DFT results

When Hf on Ga's site near the interface of amorphous HfO2 on amorphous InGa3Zn2O8 (0.7 Å into the amorphous InGa3Zn2O8 from interface 2, at a site bonded to 4 O) is calculated with HISS (remark: one site in one model; shallow levels aren't counted), the q for E_VBM ≤ EF ≤ E_CBM in a-InGa3Zn2O8 is 1 e. We ran TASK on substitutional gallium (Ga_Al) near the interface in an amorphous Al2O3-on-InGa3Zn2O8 stack, both layers amorphous (z = 0.8 Å into a-Al2O3 (z = 0 at interface 1), bonding neighbors: 6 O) (remark: one site in one model; shallow levels aren't counted) and found that its q for E_VBM ≤ EF ≤ E_CBM in a-InGa3Zn2O8 is 0.00 e.